Computed values

Within the Boltzmann equation for a metal (r²SCAN, scaled by Ziman's formula, with PBEsol's spin-orbit correction), NbW<sub>2</sub>C<sub>2</sub> (R-3m, no. 166) is found to have a phonon-limited resistivity at 77 K by Ziman's formula in r2SCAN, with any correction for spin-orbit coupling of 4.04 μΩ cm.